{"compound": "a-InGaZnO4 (cooled at 3 K/ps) with interstitial O", "system": "at a site where it rests at charge 0 as a peroxide ion, with O bonded to Ga at 1.93 Å, Ga at 1.94 Å, and O bonded to In at 2.25 Å, Zn at 2.38 Å", "method": "r2SCAN meta-GGA", "remark": "a learned potential made the glass; not checked against measurements, and a related check on crystals missed; one site in one model", "transition level above valence band (0/-2) [eV]": 0.82}
{"compound": "β-trisilicon tetranitride", "space_group": "No. 176", "system": "P-for-N substitution, on the N site with 3 Si neighbours at a mean 1.74 Å, net spin 1 μB at charge +1 and 0 μB at charge 0, in a metastable form at charge +1", "method": "HISS", "remark": "one charge is never the lowest (negative U); this method missed its lab check", "transition level above valence band (+1/0) [eV]": 1.34, "transition level below conduction band (+1/0) [eV]": 5.28}
{"compound": "Au adatom defect in free-standing monolayer WS2 (2H phase)", "method": "r²SCAN+rVV10", "remark": "such values missed their lab check", "transition level above valence band (+1/0) [eV]": 0.27, "transition level below conduction band (+1/0) [eV]": 1.70, "transition level relative to the vacuum level (+1/0) [eV]": -5.68, "transition level above valence band (0/-1) [eV]": 1.93, "transition level below conduction band (0/-1) [eV]": 0.04, "transition level relative to the vacuum level (0/-1) [eV]": -4.02}
{"compound": "Ag-for-B substitution in a suspended h-BN monolayer", "method": "rev-vdW-DF2", "remark": "such values missed their lab check", "transition level above valence band (0/-1) [eV]": 2.44, "transition level relative to the vacuum level (0/-1) [eV]": -3.54, "transition level above valence band (-1/-2) [eV]": 5.00, "transition level relative to the vacuum level (-1/-2) [eV]": -0.97}
{"compound": "In substitutional at the Mo site of freestanding single-layer 2H-MoTe2", "method": "HSE06 hybrid DFT", "remark": "such values missed their lab check", "transition level above valence band (+1/0) [eV]": 0.00, "transition level below conduction band (+1/0) [eV]": 1.57, "transition level relative to the vacuum level (+1/0) [eV]": -5.22, "transition level above valence band (0/-1) [eV]": 0.88, "transition level below conduction band (0/-1) [eV]": 0.69, "transition level relative to the vacuum level (0/-1) [eV]": -4.34}
{"compound": "beta-carborundum", "system": "Ge-for-C substitution", "method": "DD-RSH-CAM", "remark": "a charge may not be stable", "transition level above valence band (+2/+1) [eV]": 0.19, "transition level below conduction band (+2/+1) [eV]": 2.26}
{"compound": "anatase (titanium(IV) oxide)", "system": "Pt-for-Ti substitution", "method": "DD-RSH-CAM", "remark": "not converged with the cell's size; spin-orbit coupling matters here, and is left out; less sure for a partly filled d or f shell; a charge may not be stable; the carriers may be the host's own", "transition level above valence band (+4/+3) [eV]": 1.32, "transition level below conduction band (+4/+3) [eV]": 3.34}
{"compound": "wurtzite gallium mononitride", "system": "Pd-for-Ga substitution, net spin 2 μB at charge -1 and 1 μB at charge -2", "method": "HISS", "remark": "this method missed its lab check", "transition level above valence band (-1/-2) [eV]": 3.30, "transition level below conduction band (-1/-2) [eV]": 0.76}
{"compound": "Se vacancy (V_Se) in an unsupported 2H-MoSe2 monolayer", "method": "rev-vdW-DF2", "remark": "such values missed their lab check", "transition level above valence band (0/-1) [eV]": 1.36, "transition level below conduction band (0/-1) [eV]": 0.14, "transition level relative to the vacuum level (0/-1) [eV]": -4.18}
{"compound": "Si2N2O", "space_group": "Cmc21", "system": "vacancy of N, net spin 0 μB at charge +3 and 1 μB at charge +2", "method": "HSE06 hybrid DFT", "remark": "the same atoms are lower as another defect; one charge is never the lowest (negative U)", "transition level above valence band (+3/+2) [eV]": 0.88, "transition level below conduction band (+3/+2) [eV]": 5.72}
{"compound": "elemental silicon-I", "system": "H–C complex (H(i)–C(Si)), net spin 1 μB at charge 0 and 0 μB at charge -1", "method": "DD-r²SCAN", "transition level above valence band (0/-1) [eV]": 1.09, "transition level below conduction band (0/-1) [eV]": 0.06}
{"compound": "3R-moly disulfide", "system": "In-for-Mo substitution", "method": "DD-RSH-CAM", "remark": "this method missed its lab check", "transition level above valence band (0/-1) [eV]": 0.37, "transition level below conduction band (0/-1) [eV]": 1.01, "transition level above valence band (-1/-2) [eV]": 0.83, "transition level below conduction band (-1/-2) [eV]": 0.55}
{"compound": "hafnium(IV) oxide", "space_group": "No. 29", "system": "La-for-Hf substitution", "method": "DD-RSH-CAM", "remark": "less sure for a partly filled d or f shell; the carriers may be the host's own; a charge may not be stable; this method missed its lab check", "transition level above valence band (+1/0) [eV]": 1.14, "transition level below conduction band (+1/0) [eV]": 5.97}
{"compound": "A-type lanthanum sesquioxide", "system": "Mn-for-La substitution, net spin 1 μB at charge +3 and 2 μB at charge +2", "method": "r2SCAN meta-GGA", "remark": "the spin is unsure; may be a broken-symmetry spin state; one charge would lose its carrier to a band; the host itself traps this carrier about as well; this method missed its lab check", "transition level above valence band (+3/+2) [eV]": -0.09, "transition level below conduction band (+3/+2) [eV]": 4.32}
{"compound": "rutile GeO2", "space_group": "P42/mnm", "system": "As on O's site", "method": "HSE06 hybrid DFT", "remark": "the host's gap may be too narrow; not checked against measurements", "transition level above valence band (+3/+1) [eV]": 2.59, "transition level below conduction band (+3/+1) [eV]": 1.22, "transition level above valence band (+1/0) [eV]": 2.68, "transition level below conduction band (+1/0) [eV]": 1.13, "transition level above valence band (0/-1) [eV]": 3.48, "transition level below conduction band (0/-1) [eV]": 0.32}
{"compound": "CuAu-I ordered In0.5Ga0.5As", "system": "vacancy on the In sublattice, net spin 1 μB at charge 0 and 2 μB at charge -1", "method": "DD-r²SCAN", "transition level above valence band (0/-1) [eV]": 0.08, "transition level below conduction band (0/-1) [eV]": 0.57}
{"compound": "substitutional C at the N site in a freestanding β-ZrNCl monolayer", "method": "r²SCAN+rVV10 + SOC", "remark": "such values missed their lab check", "transition level above valence band (+2/+1) [eV]": 0.25, "transition level below conduction band (+2/+1) [eV]": 1.94, "transition level relative to the vacuum level (+2/+1) [eV]": -6.70, "transition level above valence band (+1/-1) [eV]": 0.93, "transition level below conduction band (+1/-1) [eV]": 1.26, "transition level relative to the vacuum level (+1/-1) [eV]": -6.01}
{"compound": "α-quartz SiO2", "space_group": "P3221", "system": "Cd on Si's site, net spin 1 μB at charge -1 and 0 μB at charge -2", "method": "r2SCAN meta-GGA", "remark": "this method missed its lab check", "transition level above valence band (-1/-2) [eV]": 2.61, "transition level below conduction band (-1/-2) [eV]": 4.00}
{"compound": "an adatom of Bi on free-standing monolayer GaSe", "method": "r²SCAN+rVV10 + SOC", "remark": "such values missed their lab check", "transition level above valence band (0/-1) [eV]": 2.81, "transition level below conduction band (0/-1) [eV]": -0.24, "transition level relative to the vacuum level (0/-1) [eV]": -3.25}
{"compound": "ZrO2", "space_group": "P42/nmc", "system": "interstitial Ni", "method": "G0W0@r²SCAN + r²SCAN relaxation energies", "remark": "a lower state may be missing; less sure for a partly filled d or f shell; an unsure finite-size correction; a charge may not be stable; the host's gap may be too narrow; not converged with the cell's size; not checked against measurements", "transition level above valence band (+4/+3) [eV]": 1.70}
{"compound": "substitutional Y on the Pd site in a freestanding pentagonal PdSe2 monolayer", "method": "r²SCAN+rVV10", "remark": "such values missed their lab check", "transition level above valence band (+1/0) [eV]": 0.49, "transition level below conduction band (+1/0) [eV]": 1.12, "transition level relative to the vacuum level (+1/0) [eV]": -5.12, "transition level above valence band (0/-1) [eV]": 1.02, "transition level below conduction band (0/-1) [eV]": 0.59, "transition level relative to the vacuum level (0/-1) [eV]": -4.59}
{"compound": "trigonal yttrium oxide fluoride", "system": "Ru-for-Y substitution", "method": "G0W0@r²SCAN + r²SCAN relaxation energies", "remark": "less sure for a partly filled d or f shell; the host's gap may be too narrow; not converged with the cell's size; not checked against measurements", "transition level above valence band (+2/+1) [eV]": 2.43, "transition level above valence band (-2/-3) [eV]": 5.87}
{"compound": "a vacancy of As beside a vacancy of As in free-standing monolayer arsenene (buckled honeycomb)", "method": "r²SCAN+rVV10", "remark": "the carrier is lower when delocalised; a lower state was found; such values missed their lab check", "transition level above valence band (+1/0) [eV]": -0.92, "transition level below conduction band (+1/0) [eV]": 2.84, "transition level relative to the vacuum level (+1/0) [eV]": -6.59}
{"compound": "O2 on S's site in free-standing monolayer GaS", "method": "r²SCAN+rVV10 + SOC", "remark": "such values missed their lab check", "transition level above valence band (0/-1) [eV]": 3.04, "transition level below conduction band (0/-1) [eV]": -0.24, "transition level relative to the vacuum level (0/-1) [eV]": -3.45}